Simulation summary

Within PBEsol, Ca2HfN4Ta in #10 is found to have an intrinsic resistivity at 300 K of 24.9 μΩ cm.
AuSb in #139 was studied in PBEsol, where its intrinsic resistivity at 300 K equals 11.2 μΩ cm.